First-principles data

HSE06 on r2SCAN geometries gives an In atom (bonded to 4 O and 1 H; to 5 O without the defect; 1.89 Å from the defect) at two interstitial H from a split H2 (charge 0; as one H on metal and a hydroxyl; the metals nearest to either H are Zn at 1.9 Å, In at 1.9 Å, Ga at 2.4 Å, In at 2.5 Å and Zn at 3.2 Å) in low-density amorphous InGaZnO₄ (4.75 g/cm³) (remark: such values missed their lab check, which had only other elements; a learned potential made the glass) a ¹¹⁵In nuclear quadrupole coupling constant (C_Q) of 52 MHz.

HSE06 on r2SCAN geometries predicts that an In atom (bonded to 6 O; 3.64 Å from the defect) at an O vacancy (charge 0; the missing O was bonded to 3 In and 1 Ga; nearest metals Ga at 1.6 Å, In at 2.0 Å, In at 2.6 Å, In at 2.6 Å and In at 3.6 Å) in amorphous In-Ga-Zn oxide (In:Ga:Zn = 3:2:1) (remark: such values missed their lab check, which had only other elements; a learned potential made the glass) has a ¹¹⁵In nuclear quadrupole coupling constant (C_Q) of -190 MHz.

HSE06 on r2SCAN geometries gives an In atom (bonded to 4 O; 3.45 Å from the defect) at an O vacancy (charge +2; the missing O was bonded to 2 In, 1 Ga and 1 Zn; nearest metals In at 2.1 Å, Zn at 2.3 Å, Ga at 2.5 Å, In at 2.7 Å and In at 3.4 Å) in a-In–Ga–Zn–O with cation ratio In:Ga:Zn = 4:2:3 (remark: such values missed their lab check, which had only other elements; a learned potential made the glass) a ¹¹⁵In nuclear quadrupole coupling constant (C_Q) of -124 MHz.

r2SCAN gives an In atom (bonded to 6 O at 2.09 to 2.65 Å) in In-Ga-O in the amorphous phase (In:Ga at. ratio 2:1) (quenched structure 3, no defects) (remark: such values missed their lab check, which had only other elements; a learned potential made the glass) a ¹¹⁵In nuclear quadrupole coupling constant (C_Q) of -184 MHz and a quadrupolar asymmetry of 0.88.

LAK on r2SCAN geometries gives an In atom (bonded to 5 O; 3.04 Å from the defect) at an O vacancy (charge +2; the missing O was bonded to 2 In and 1 Zn; nearest metals Zn at 2.4 Å, Zn at 2.6 Å, In at 2.7 Å, In at 3.0 Å and In at 3.1 Å) in amorphous In-Ga-Zn oxide (In:Ga:Zn = 2:1:3) (remark: such values missed their lab check, which had only other elements; a learned potential made the glass) a ¹¹⁵In nuclear quadrupole coupling constant (C_Q) of -180 MHz.

HSE06 on r2SCAN geometries predicts that an In atom (bonded to 6 O; 3.70 Å from the defect) at an O vacancy holding one H (charge -1; as H on metal; the missing O was bonded to 3 In and 1 Zn; nearest metals In at 2.1 Å, In at 2.1 Å, Zn at 2.2 Å, In at 2.6 Å and Zn at 3.7 Å) in a-In–Ga–Zn–O with cation ratio In:Ga:Zn = 10:1:1 (remark: such values missed their lab check, which had only other elements; a learned potential made the glass; it may ionize in a larger cell; metals trap two of the electrons, and in HSE06 such forms are almost never as stable as charge +1) has a ¹¹⁵In nuclear quadrupole coupling constant (C_Q) of -106 MHz.

HSE06 on r2SCAN geometries predicts that an In atom (with a share of the trapped electrons; neighbours O at 2.14, 2.14 and 2.17 Å; nearest metal Ga at 2.65 Å; 1.52 Å from the defect) at an O vacancy (charge 0; the missing O was bonded to 1 In and 2 Ga; nearest metals In at 1.5 Å, Ga at 1.6 Å, Ga at 2.4 Å, Zn at 2.7 Å and In at 3.4 Å) in a-In–Ga–Zn–O with cation ratio In:Ga:Zn = 3:1:1 (remark: such values missed their lab check, which had only other elements; a learned potential made the glass) has a ¹¹⁵In nuclear quadrupole coupling constant (C_Q) of -390 MHz and a quadrupolar asymmetry of 0.71.

r2SCAN predicts that an In atom (with a share of the trapped electrons; neighbours O at 2.11, 2.22, 2.31 and 2.45 Å; nearest metal Ga at 2.69 Å; 3.39 Å from the defect) at interstitial H (charge -1; as a hydroxyl; nearest metals Ga at 2.4 Å, Ga at 2.5 Å, Ga at 2.7 Å, Ga at 2.8 Å and In at 3.2 Å) in In-Ga-O in the amorphous phase (In:Ga at. ratio 1:2) (remark: such values missed their lab check, which had only other elements; a learned potential made the glass; it may ionize in a larger cell; metals trap two of the electrons, and in HSE06 such forms are almost never as stable as charge +1) has a ¹¹⁵In nuclear quadrupole coupling constant (C_Q) of -424 MHz and a quadrupolar asymmetry of 0.17.